DFT results

When CH2CHCHC adsorbed on the Mo(110) surface is calculated with RPBE//rev-vdW-DF2 (remark: the same calculation in rev-vdW-DF2 missed its lab check), the formation energy relative to CH4(g) and H2(g) is 4.02 eV.

We ran r²SCAN+rVV10 on one He atom in amorphous Si44N62H26 (a model of SiN:H at 20 at.% H concentration) (at one cell's bottleneck, in a ring of 6 Si and 6 N atoms, centred 1.3 Å from the nearest atom of the undisturbed glass, closest contact He to H 1.67 Å) (remark: not checked against measurements; the glass is a bond-switching model) and found that its gas permeation barrier, taken as the maximum insertion energy along the easiest path through the glass with respect to the free gas is 1.15 eV, its diffusion barrier (highest point on the lowest-barrier path through the glass, relative to the lowest-energy site) is 1.19 eV and its ΔE_ZPE for the barrier to permeation is 0.07 eV.

We ran rev-vdW-DF2//r²SCAN+rVV10 on the reaction Hf* + 4 F* + CH3OH(g) → Hf vacancy + HfF3(OCH3)(g) + HF(g) at a top Hf atom (originally bonded to 5 F and 1 O) on amorphous HfO2 with 6.7 F per nm² (1.19 nm² cell) (remark: r2SCAN+rVV10 missed its lab check on which materials etch; one patch of a glass that a learned potential made; the surface is metastable, as it has a lower form) and found that its overall reaction energy, normalized per atom removed is 3.74 eV.

When the etch step *PtF2 + *F → PtF3(g) (the Pt is an adatom, and takes F from the terrace) on Pt(111) with 3.7 F per nm² on its terrace (1.07 nm² cell) is calculated with transition-state theory on r²SCAN+rVV10 (remark: not checked against measurements; its electronic state is in doubt; the products lie above the transition state), the log10(k/s⁻¹) for barrier crossing at 25 °C is -1.2, the log10(k/s⁻¹) for barrier crossing at 250 °C is 4.8 and the log10(k/s⁻¹) for barrier crossing at 600 °C is 8.0.

We ran r2SCAN on a Zn atom (bonded to 4 O; 2.13 Å from the defect) at an O vacancy (charge +2; the missing O was bonded to 3 In and 1 Zn; nearest metals In at 2.1 Å, Zn at 2.1 Å, In at 2.3 Å, In at 2.7 Å and In at 3.3 Å) in amorphous indium gallium zinc oxide with an atomic ratio of In:Ga:Zn = 2:1:2 (remark: not checked against measurements; a learned potential made the glass; without the cell's charged background, about 0.2 eV higher per unit of positive charge; with the core hole its sign may differ) and found that its initial-state zinc 1s core-electron binding energy minus its mean value in the film without defects is -0.37 eV and its Zn 1s binding energy shift in the initial-state approximation, relative to the same atom without the defect is -0.39 eV.

We ran RPBE ΔSCF on r²SCAN+rVV10 geometries on a Cl atom (bonded to Hf, and to Si of the surface; one of 2 alike) of intact adsorbed HfCl4 on clean Si-Co-Si trilayer-terminated CoSi2(111) (coverage 0.91 per nm²) (remark: not checked against measurements; at best metastable, as a reacted form is lower) and found that its Cl 2p3/2 XPS chemical shift referenced to Cl bonded to Hf in the free HfCl4 molecule after addition of the adsorbate-free surface's work function is -2.16 eV.

When interstitial Cu in amorphous Zr2Al2O7 (charge +1, Fermi level at mid-gap, mean over cells' lowest sites) is calculated with DD-PBE0 on r²SCAN geometries (remark: not checked against measurements; a learned potential made the glass; the glass settled further in some cells), the solution energy relative to an isolated Cu atom is -2.40 eV.

We ran PBEsol ΔSCF on r²SCAN geometries on the C_i-B_Si complex in silicon-I (charge -1, atom: Si with 1 B at 2.03 Å and 3 Si at 2.34 to 2.39 Å, 2.0 Å from the defect) (remark: such values missed their lab check; one k-point can split like atoms by about 0.3 eV; the frozen core may make Si's shifts 10 to 20% too large) and found that its change in silicon 2p binding energy from its perfect-crystal value is -0.50 eV.

When the point defect Au_i in h-boron nitride (space group P6_3/mmc, #194) is calculated with HSE06 (remark: a lower state may be missing; this method missed its lab check), the highest stable defect charge state is 1 e and the lowest stable charge state is -1 e.

We ran ωB97M-V//ωB97X-D3(BJ) on gaseous BCl(NEt2) (name: chloro(diethylamido)boron) and found that its cation relaxation energy (E_relaxed − E_neutral geometry) is -1.62 eV and its energy change of the anion on relaxation from the neutral geometry is -0.45 eV.

When the 96 O atoms in amorphous indium gallium zinc oxide with an atomic ratio of In:Ga:Zn = 1:3:2 (defect-free, quenched sample 1) is calculated with r²SCAN with semicore states (remark: such values missed their lab check; a learned potential made the glass), the mean absolute ¹⁷O NQCC (C_Q) over all O nuclei is 4.26 MHz, the mean absolute ¹⁷O C_Q of the 68 OM3 sites (M = metal) is 4.89 MHz and the mean absolute ¹⁷O C_Q of the 28 OM4 sites (M = metal) is 2.71 MHz.

When the reaction PhCOOH → C7H5O2* + H* (by O-H scission; PhCOOH = benzoic acid) on bare W(110) (1.13 nm² cell, gas at 10 Pa) is calculated with transition-state theory on optB88-vdW//r²SCAN+rVV10 (remark: r2SCAN+rVV10 missed its lab check on sticking probabilities), the Arrhenius activation energy Ea with the adsorbed state as initial state, T = 250 °C is 0.27 eV, the lg(k/s⁻¹) for the reaction starting from the adsorbed state, 250 °C is 10.4, the base-10 logarithm of the reverse rate coefficient in s⁻¹ at 250 °C is -2.4 and the log10 of the reaction probability at 250 °C is 0.0.

We ran scalar-relativistic MP2 on a pair of neutral Sn and Ba atoms in vacuum (lowest electronic state found, classical scattering by the repulsive part of the potential, by centre-of-mass energy) (remark: not checked against measurements) and found that its MTCS at 100 eV is 6.13 Å², its MTCS at 300 eV is 3.81 Å², its MTCS at 1000 eV is 2.14 Å² and its MTCS at 3000 eV is 1.14 Å².

When a pair of neutral Zn and Ba atoms in vacuum (lowest electronic state found, head-on collision, by centre-of-mass energy) is calculated with scalar-relativistic r²SCAN (remark: not checked against measurements), the turning-point distance for a collision energy of 1 eV is 2.440 Å, the turning-point distance for a collision energy of 3 eV is 2.103 Å, the turning-point distance for a collision energy of 10 eV is 1.745 Å, the turning-point distance for a collision energy of 30 eV is 1.439 Å, the turning-point distance for a collision energy of 100 eV is 1.129 Å and the turning-point distance for a collision energy of 300 eV is 0.886 Å.

When an N atom (in a molecule with no bond to the surface; bonded to H and 3 C; donating an H bond to O) of intact adsorbed NMe3 on O-terminated TiN(111) (1 ML of O on the sites of the next N layer, with H on one third of the O atoms) (coverage 1.08 per nm²) is calculated with RPBE ΔSCF on r²SCAN+rVV10 geometries (remark: its lab check passed, but had no case like this; an idealized termination; the hole is probably overscreened in this small cell; a charge-transfer final state, so the main line may lie higher), the N 1s binding energy (referenced to the Fermi level, calibrated to one measured line) is 402.62 eV and the binding energy offset of the nitrogen 1s photoemission peak from the substrate's own peak is 5.40 eV.

We ran r²SCAN+rVV10 on the point defect Si_i in α-germanium telluride (remark: the spin is unsure; a lower state may be missing; this charge state isn't settled) and found that its Si site-projected magnetic moment inside the PAW augmentation sphere, defect charge +1 is 0.06 Bohr magnetons and its Si site-projected magnetic moment inside the PAW augmentation sphere, defect charge -1 is 0.04 Bohr magnetons.

When an O atom (neighbours Zn at 1.95 Å (which has 4 O), In at 2.10 Å (4 O), In at 2.14 Å (5 O); 2.85 Å from the defect) at an O vacancy (charge +1; the missing O was bonded to 3 In and 1 Zn; nearest metals Zn at 1.8 Å, In at 2.3 Å, In at 2.5 Å, In at 2.8 Å and In at 2.9 Å) in amorphous indium gallium zinc oxide with an atomic ratio of In:Ga:Zn = 5:1:6 is calculated with HSE06 on r²SCAN geometries (remark: a learned potential made the glass; it may ionize in a larger cell; this form is never the stable one in HSE06), the integrated s spin density within the atom's PAW sphere is 0.008 electrons and the p-orbital spin population in the atom's PAW sphere is 0.059 electrons.

When rock-salt AlN co-doped with 12.5 at.% Mg and 12.5 at.% Si (cation basis) (stress-free, one quasi-random Al36Mg6Si6N48 cell) is calculated with HSE06 on r²SCAN+rVV10 geometries (remark: not checked against measurements), the valence-band maximum relative to that of the wurtzite phase, aligned at the anions is 0.06 eV and the lowest unoccupied level relative to that of the wurtzite phase, aligned at the anions is 0.74 eV.

When adsorbed methanol (MeOH) on the bare (110) facet of InP (coverage 0.68 per nm², intact) is calculated with HSE06-D3//r²SCAN+rVV10 (remark: the same calculation in r2SCAN+rVV10 missed its lab check), the Ead (negative values indicate attraction to the surface) is -0.99 eV.

We ran ωB97M-V//ωB97X-D3(BJ) on the gas-phase dissociation InMe(OiPr) → InMe + OiPr (remark: not checked against measurements) and found that its bond dissociation energy at 0 K is 1.89 eV.

When gaseous SeH (name: selenium monohydride) is calculated with r²SCAN-D4//ωB97X-D3(BJ) (remark: not checked against measurements), the VIE is 9.83 eV, the adiabatic ionization energy is 9.82 eV, the EA (vertical) is 2.11 eV and the vertical electron detachment energy of the anion is 2.11 eV.

We ran rev-vdW-DF2//r²SCAN+rVV10 on the reaction O(surface) + F2(g) → 2 F(surface) + 1/2 O2(g) on initially clean α-Al2O3(0001) surface with 7.3 O atoms per nm² each replaced by 2 F (1.37 nm² cell) (remark: not checked against measurements; a rebuilt layer, which a real surface needn't reach) and found that its integral reaction energy at this coverage, averaged from zero coverage is -5.14 eV.

We ran transition-state theory on rev-vdW-DF2//r²SCAN+rVV10 on the reaction N-H* + Mo(NMe2)4 → N-Mo(NMe2)3* + HNMe2 (Mo(NMe2)4 = tetrakis(dimethylamido)molybdenum) at a full inhibitor layer of acetylacetone (enol) (bound by Hacac + NH2* → C5H7O2* + NH3; 3.4 per nm²), less one molecule per cell, on amorphous Si3N4 with surface densities of 4.3 NH2 and 4.3 NH per nm² (1.16 nm² cell, gas at 10 Pa) (remark: not checked against measurements; its edge-sharing tetrahedra may be unusually reactive; its electronic state is in doubt; one patch of a glass that a learned potential made; the slab has a lower form; with estimated vibrations) and found that its log10 of the site-normalized net reaction rate in s⁻¹ at 150 °C, with competing channels neglected is -37.2, its log10 of the site-normalized net reaction rate in s⁻¹ at 250 °C, with competing channels neglected is -30.7 and its log10 of the site-normalized net reaction rate in s⁻¹ at 350 °C, with competing channels neglected is -26.2.

When a Ga DB backed by three N atoms near the interface of SiO2 with the polar faces of GaN (0.7 Å into the GaN from interface 1, the Ga face, (0001), of GaN against SiO2, total charge 0, reaction: Ga-H + H2O → Ga-OH + H2) is calculated with RPBE (remark: one path at one site in one model; an end point may not be fully relaxed; more than one step, with one saddle converged; the path dips below its end; not checked against measurements), the barrier height for the reverse reaction is 0.50 eV.

When the reaction Si-O + HCl → Si-Cl + H-O of one molecule with one Si-O bond in non-crystalline SiO2 (at one 1.62 Å bond picked as typical, with the attacked Si bonded to 4 O, and the leaving O to 2 Si at an angle of 140° to the bond, before the molecule comes) is calculated with r²SCAN+rVV10 (remark: a learned potential made the glass), the QTAIM charge of the attacked Si center is 3.27 e and the Bader charge q(O) of the leaving atom is -1.63 e.

When O diffusion along the Σ13 (31-40)[0001] symmetric tilt grain boundary in hcp Ru is calculated with RPBE (remark: the same calculation in r2SCAN missed its lab check), the E_segr vs the solute in its ground-state site in bulk Ru (<0 = bound) is -1.72 eV.

When anatase TiO2 with 2 B for Ti and 1 O vacancy in 8 formula units (lowest arrangement found, stress-free, space group P1, the ideal anatase cell's axes a ≤ b) is calculated with PBEsol (remark: the same calculation in r2SCAN+rVV10 missed its lab check; the anatase cell is probably only metastable; the cell is polar, so this may be a frozen ferroelectric's response), the soft-mode frequency ωs in the a direction is 104 cm⁻¹, the soft-mode frequency (E ∥ b) is 240 cm⁻¹, the soft-mode frequency (E ∥ c) is 431 cm⁻¹, the soft-mode dielectric strength normalised to the sum over all polar phonons (E ∥ a) is 0.25, the fraction of the b-axis ionic permittivity due to the soft mode is 0.10 and the soft-mode fraction of the ionic dielectric constant along c is 0.17.

We ran DD-PBE0 on HSE06 geometries on the point defect Zn_Si in 4H-silicon carbide (4H polytype, charge -1, spin 1/2, on the hexagonal site of Si, about Cs symmetry, nucleus: C with 4 Si at 1.88 to 1.90 Å, 5.99 Å from the atom with the most spin, mean of 2 alike) and found that its isotropic ¹³C hyperfine coupling constant is 3.66 MHz, its ¹³C anisotropic hyperfine parameter b (A∥ = a + 2b) is 2.87 MHz and its Voronoi spin population of the atom is 0.024 electrons.

When a regular O atom near the interface of amorphous Al2O3 on amorphous InGa3Zn2O8 (1.2 Å into the amorphous Al2O3 from interface 1, total charge +1, reaction: O-H → H on another O, sought towards the channel's middle) is calculated with r2SCAN (remark: one path at one site in one model; the reactants have a lower arrangement; the products have a lower arrangement; only H's modes are counted, with one too many at the saddle; not checked against measurements), the ZPE correction to the forward barrier (H) is -0.032 eV, the ΔE_ZPE‡ (forward, D) is -0.022 eV, the ZPE correction to the reverse activation energy (H) is -0.037 eV, the zero-point energy correction to the reverse barrier for deuterium is -0.026 eV, the zero-point energy contribution to ΔE of reaction, with hydrogen is 0.006 eV and the zero-point energy correction to the reaction energy, with deuterium is 0.004 eV.

When Al/Ir-terminated IrAl(110): Al(Me-amd)(C2H5)2* -> Al(C2H5)2* + Me-amd* (Me-amd: N,N'-dimethylacetamidinate) is calculated with r²SCAN+rVV10//rev-vdW-DF2 (remark: the same calculation in rev-vdW-DF2 missed its lab check), the reaction barrier measured from the adsorbed reactant is 0.19 eV and the ETS − E(gas-phase reactant) is -2.25 eV.

We ran RPBE on a Si DB backed by three N atoms near the interface of Si3N4 with the polar faces of GaN (5.1 Å into the amorphous Si3N4 from interface 2, the N face, (000-1), of GaN against Si3N4, total charge 0, reaction: Si• + HF → Si-F + H) (remark: one path at one site in one model; a higher saddle may be missing; more than one step, with one saddle converged; not checked against measurements) and found that its barrier height for the reverse reaction is 0.34 eV.

We ran ωB97M-V//ωB97X-D3(BJ) on the gas-phase dissociation Ge(OMe)4⁺ → Ge(OMe)3 + OCH3⁺ (rearranged) (remark: not checked against measurements) and found that its E_diss at 0 K is 1.48 eV.